Simulation summary

Ta2NbN3 (space group Imm2, no. 44)
functional: PW91
remark: doubtful: it includes the strain energy of another functional's geometry
energy of formation: -1.40 eV per atom

InAlPSb (space group R3m, no. 160), (11-20) surface, 10.7 Å film
functional: HSE06@PBE
computed smallest direct gap: 1.417 eV

NbN (space group I41md), (110) surface, 7.2 Å film
functional: TPSS
ionization potential: 2.68 eV

spinel ZnSc2S4
functional: mBJ
mean electron mass: 0.42 electron masses

ordered PbS0.5Se0.5 (space group R-3m, no. 166), (11-20) surface, 8.6 Å film
functional: DFT-LDA
ionization potential: 4.97 eV

MnCo2 (space group P-3m1, no. 164)
functional: DFT (PBEsol)
volume: 10.0 Å³ per atom

Al4NPAs2 (space group Cm, no. 8)
functional: DFT (PBEsol)
computed gap between filled and empty levels: 0.149 eV

Sr3ZrHfTiO9 (space group Amm2, no. 38)
functional: MACE-MPA-0 (machine-learned potential)
highest zone-centre vibration of the computed cell: 822.4 cm⁻¹